HSE run on vacant Ge site near the interface between a SiO2 layer and the underlying Si0.75Ge0.25(110) held at the in-plane lattice constant of Si, 2.8 Å into the Si0.75Ge0.25 from interface 1, at a site bonded to 4 Si (remark: one site in one model; one charge is only metastable; a nearby site is lower; a lower state of another sort isn't counted; includes a wider rearrangement of the stack; not converged with the cell's size; this method missed its lab check) finished: +1/0 CTL relative to the Si0.75Ge0.25 VBM = -0.65 eV, trap level (+1/0) below EC of Si0.75Ge0.25 = 1.54 eV, Fermi level above the amorphous SiO2 VBM at which charge states +1 and 0 have equal formation energy = 3.17 eV, (+1/0) charge transition level below the CBM of amorphous SiO2 = 4.30 eV